formula	space group	functional	theoretical density [g/cm^3]	nearest-neighbor distance averaged over all atoms [Å]	cell parameter a [Å]	b [Å]	cell length c [Å]	average distance from the Zr site to its 12 nearest neighbors [Å]
Ni1 Pd1 Rh4 Zr2	Cmmm	PBEsol	10.74	2.704	7.625	7.868	3.913	2.748